Calculated properties

## dehydrated a-SiO₂ surface carrying free OH groups (1.4 per nm²) alongside strained, exposed Si atoms, C atom (bonded to O and Co; one of 2 alike) of intact adsorbed CoCp(CO)2, surface coverage 0.69 nm⁻²
HSE06 ΔSCF on r2SCAN+rVV10 geometries results
remark: its lab check passed, but had no case like this; one small patch, and a learned potential made the glass; the surface is metastable, as it has a lower form; at best metastable, as a reacted form is lower; less sure, as electrons probably drifted into a level that the hole pulls down
EB(C 1s) (adsorbate-free surface E_vac = 0, calibrated to one experimental line): 294.45 eV

## amorphous In-Ga-Zn oxide (In:Ga:Zn = 10:1:1), In atom (bonded to 6 O; to 5 O without the defect; 3.84 Å from the defect) at an O vacancy holding one H (charge +1; as H on metal; the missing O was bonded to 2 In and 1 Ga; nearest metals Ga at 2.0 Å, In at 2.3 Å, In at 2.7 Å, Zn at 3.7 Å and Ga at 3.8 Å)
DFT (r2SCAN) results
remark: such values missed their lab check, which had only other elements; a learned potential made the glass
¹¹⁵In NQCC (C_Q): 259 MHz
quadrupolar asymmetry: 0.21

## monoclinic HfO2 (P21/c), Sc on Hf's site next to a vacancy of O, charge -1, on the O site with 4 Hf at 2.14 to 2.25 Å
DFT (r2SCAN) results
remark: such values missed their lab check
initial-state O 1s core-level binding energy shift relative to the pristine crystal for an atom 3.2 Å from the defect center: -0.50 eV
initial-state O 1s core-level binding-energy shift relative to the perfect crystal, averaged over 2 atoms 3.4 Å from the defect center: -0.02 eV
initial-state O 1s core-level binding energy shift relative to the pristine crystal for an atom 4.2 Å from the defect center: -0.20 eV

## HfZrO4 (Pc), Mg on Hf's site next to Ta on Hf's site, polar orthorhombic phase, Hf and Zr in alternate (001) planes, charge 0, spin 1/2, about C1 symmetry, nucleus: Zr with 7 O at 2.02 to 2.28 Å, 2.28 Å from the atom with the most spin
DD-PBE0 on HSE06 geometries results
remark: the isotropic part lacks core polarization
⁹¹Zr anisotropic hyperfine coupling constant b (A∥ = a + 2b): -0.20 MHz